{"formula": "Dy2InGe2", "sg": "P4/mbm", "xc": "r2SCAN", "remark": "metallic, and in good metals electrons carry most of the heat", "electronic thermal conductivity from the Wiedemann–Franz law at room temperature [W/mK]": 14, "bulk/shear modulus ratio": 2.09, "longitudinal sound velocity [km/s]": 3.79, "sound velocity vT (shear mode) [km/s]": 2.05, "average acoustic velocity [km/s]": 2.29, "ΘD [K]": 241, "theoretical minimum κL [W/mK]": 0.55}
{"formula": "SrMg2PtGe", "sg": "I4mm", "xc": "r2SCAN", "remark": "metallic, and in good metals electrons carry most of the heat", "electronic thermal conductivity from the Wiedemann–Franz law at room temperature [W/mK]": 48, "bulk/shear modulus ratio": 2.16, "longitudinal sound velocity [km/s]": 4.13, "sound velocity vT (shear mode) [km/s]": 2.21, "average acoustic velocity [km/s]": 2.47, "ΘD [K]": 260, "theoretical minimum κL [W/mK]": 0.60}
{"formula": "MgAl5", "sg": "P1", "xc": "r2SCAN", "remark": "metallic, and in good metals electrons carry most of the heat", "electronic thermal conductivity at room temperature from the Wiedemann–Franz law (PBEsol) [W/mK]": 150, "bulk/shear modulus ratio": 2.85, "longitudinal sound velocity [km/s]": 6.51, "sound velocity vT (shear mode) [km/s]": 3.18, "average acoustic velocity [km/s]": 3.58, "ΘD [K]": 415, "theoretical minimum κL [W/mK]": 1.1}
{"formula": "Ti8ON4", "sg": "P-4m2", "xc": "r2SCAN", "remark": "metallic, and in good metals electrons carry most of the heat", "electronic thermal conductivity from the Wiedemann–Franz law at room temperature [W/mK]": 8.6, "bulk/shear modulus ratio": 2.42, "longitudinal sound velocity [km/s]": 8.08, "sound velocity vT (shear mode) [km/s]": 4.17, "average acoustic velocity [km/s]": 4.67, "ΘD [K]": 616, "theoretical minimum κL [W/mK]": 1.8}
{"formula": "Pt2Te3", "sg": "R-3m", "xc": "r²SCAN+rVV10", "remark": "metallic, and in good metals electrons carry most of the heat", "r²SCAN Wiedemann-Franz electronic thermal conductivity κel at room temperature [W/mK]": 27, "bulk/shear modulus ratio": 1.75, "longitudinal sound velocity [km/s]": 3.24, "sound velocity vT (shear mode) [km/s]": 1.84, "average acoustic velocity [km/s]": 2.05, "ΘD [K]": 211, "theoretical minimum κL [W/mK]": 0.46}
{"formula": "PdGe2", "sg": "Pnnm", "xc": "r2SCAN", "remark": "metallic, and in good metals electrons carry most of the heat", "electronic thermal conductivity from the Wiedemann–Franz law at room temperature [W/mK]": 37, "bulk/shear modulus ratio": 2.37, "longitudinal sound velocity [km/s]": 4.71, "sound velocity vT (shear mode) [km/s]": 2.45, "average acoustic velocity [km/s]": 2.74, "ΘD [K]": 314, "theoretical minimum κL [W/mK]": 0.79}
{"formula": "Nb2SnB", "sg": "P6_3/mmc", "xc": "r2SCAN", "remark": "metallic, and in good metals electrons carry most of the heat", "electronic thermal conductivity at room temperature from the Wiedemann–Franz law (PBEsol) [W/mK]": 39, "bulk/shear modulus ratio": 1.94, "longitudinal sound velocity [km/s]": 5.83, "sound velocity vT (shear mode) [km/s]": 3.22, "average acoustic velocity [km/s]": 3.59, "ΘD [K]": 420, "theoretical minimum κL [W/mK]": 1.1}
{"formula": "Sc2MgGe2", "sg": "P4/mbm", "xc": "r2SCAN", "remark": "metallic, and in good metals electrons carry most of the heat", "electronic thermal conductivity from the Wiedemann–Franz law at room temperature [W/mK]": 24, "bulk/shear modulus ratio": 1.28, "longitudinal sound velocity [km/s]": 6.29, "sound velocity vT (shear mode) [km/s]": 3.89, "average acoustic velocity [km/s]": 4.29, "ΘD [K]": 476, "theoretical minimum κL [W/mK]": 1.1}
{"formula": "Hf3Al4C6", "sg": "R-3m", "xc": "r2SCAN", "remark": "metallic, and in good metals electrons carry most of the heat", "electronic thermal conductivity from the Wiedemann–Franz law at room temperature [W/mK]": 21, "bulk/shear modulus ratio": 1.36, "longitudinal sound velocity [km/s]": 7.28, "sound velocity vT (shear mode) [km/s]": 4.44, "average acoustic velocity [km/s]": 4.90, "ΘD [K]": 639, "theoretical minimum κL [W/mK]": 1.7}
{"formula": "PdAu4In2", "sg": "Cmmm", "xc": "r2SCAN", "remark": "metallic, and in good metals electrons carry most of the heat", "electronic thermal conductivity from the Wiedemann–Franz law at room temperature [W/mK]": 47, "bulk/shear modulus ratio": 4.72, "longitudinal sound velocity [km/s]": 3.31, "sound velocity vT (shear mode) [km/s]": 1.34, "average acoustic velocity [km/s]": 1.52, "ΘD [K]": 169, "theoretical minimum κL [W/mK]": 0.46}
{"formula": "BaTaO3", "sg": "Pm-3m", "xc": "r2SCAN", "remark": "metallic, and in good metals electrons carry most of the heat", "electronic thermal conductivity from the Wiedemann–Franz law at room temperature [W/mK]": 73, "bulk/shear modulus ratio": 1.96, "longitudinal sound velocity [km/s]": 6.09, "sound velocity vT (shear mode) [km/s]": 3.36, "average acoustic velocity [km/s]": 3.74, "ΘD [K]": 466, "theoretical minimum κL [W/mK]": 1.2}
{"formula": "NbPdSi", "sg": "Pnma", "xc": "r2SCAN", "remark": "metallic, and in good metals electrons carry most of the heat", "electronic thermal conductivity from the Wiedemann–Franz law at room temperature [W/mK]": 9.5, "bulk/shear modulus ratio": 2.34, "longitudinal sound velocity [km/s]": 6.26, "sound velocity vT (shear mode) [km/s]": 3.27, "average acoustic velocity [km/s]": 3.66, "ΘD [K]": 441, "theoretical minimum κL [W/mK]": 1.2}
{"formula": "TbPdSn", "sg": "Pnma", "xc": "r2SCAN", "remark": "metallic, and in good metals electrons carry most of the heat", "electronic thermal conductivity from the Wiedemann–Franz law at room temperature [W/mK]": 18, "bulk/shear modulus ratio": 2.46, "longitudinal sound velocity [km/s]": 4.02, "sound velocity vT (shear mode) [km/s]": 2.06, "average acoustic velocity [km/s]": 2.31, "ΘD [K]": 245, "theoretical minimum κL [W/mK]": 0.58}
{"formula": "HoZn2", "sg": "Imma", "xc": "r2SCAN", "remark": "metallic, and in good metals electrons carry most of the heat", "electronic thermal conductivity from the Wiedemann–Franz law at room temperature [W/mK]": 24, "bulk/shear modulus ratio": 1.62, "longitudinal sound velocity [km/s]": 4.04, "sound velocity vT (shear mode) [km/s]": 2.35, "average acoustic velocity [km/s]": 2.61, "ΘD [K]": 289, "theoretical minimum κL [W/mK]": 0.68}
{"formula": "L12 TaRh3", "sg": "Pm-3m", "xc": "r2SCAN", "remark": "metallic, and in good metals electrons carry most of the heat", "electronic thermal conductivity from the Wiedemann–Franz law at room temperature [W/mK]": 87, "bulk/shear modulus ratio": 1.74, "longitudinal sound velocity [km/s]": 6.00, "sound velocity vT (shear mode) [km/s]": 3.43, "average acoustic velocity [km/s]": 3.81, "ΘD [K]": 466, "theoretical minimum κL [W/mK]": 1.2}
{"formula": "CaYZn2", "sg": "Fm-3m", "xc": "r2SCAN", "remark": "metallic, and in good metals electrons carry most of the heat", "electronic thermal conductivity from the Wiedemann–Franz law at room temperature [W/mK]": 29, "bulk/shear modulus ratio": 1.50, "longitudinal sound velocity [km/s]": 4.57, "sound velocity vT (shear mode) [km/s]": 2.71, "average acoustic velocity [km/s]": 3.00, "ΘD [K]": 314, "theoretical minimum κL [W/mK]": 0.68}